An O atom (bonded to 1 Ga and 3 Zn; 3.99 Å from the defect) at an O vacancy holding one H (charge -1; as H on metal; the missing O was bonded to 1 In, 1 Ga and 2 Zn; nearest metals Ga at 1.9 Å, Zn at 2.1 Å, In at 2.3 Å, Ga at 2.4 Å and Zn at 2.5 Å) in a-InGaZnO₄ obtained at a quenching rate of 270 K ps⁻¹ was studied in r2SCAN (remark: not checked against measurements; a learned potential made the glass; metals trap two of the electrons, and in HSE06 such forms are almost never as stable as charge +1; without the cell's charged background, about 0.2 eV higher per unit of positive charge; with the core hole its sign may differ), where its initial-state O 1s binding-energy shift (relative to its element's mean in the defect-free film) equals 0.01 eV and its initial-state O 1s binding-energy shift (relative to the same atom without the defect) equals 0.11 eV.
Trimethoxy(propyl)silane adsorbed on H-passivated Si(100)-2×1 with each dimer atom bonded to one H (A = 1.18 nm² per cell) was studied in r2SCAN+rVV10, where its shortest distance from the molecule's H to the surface's H equals 2.25 Å.